| Compound | Space group | Case | Theory | Density of states within about 0.2 eV of the Fermi level [states/eV per atom] | Mean Fermi velocity [10⁵ m/s] |
|---|---|---|---|---|---|
| Ta | Im-3m | - | WC | 1.318 | 6.083 |
| PbZnSTe | P4/mmm | at 1 GPa | optB88-vdW | 0.359 | 5.335 |